Compound & Symmetry & Case & Method & Result \\
\hline
BaSrAu3Al4As & Pmm2 & 1 + 1 superlattice & DFT (r2SCAN) & avg. distance from Sr to its 18 NNs 3.512 Å \\
monoclinic ordered Sr$_{0.5}$Ca$_{0.5}$Co$_2$Ga$_2$ & No. 13 & 2/2 SL & DFT (r2SCAN) & avg. distance from Sr to its 18 NNs 3.320 Å; avg. distance from Ca to its 18 NNs 3.300 Å \\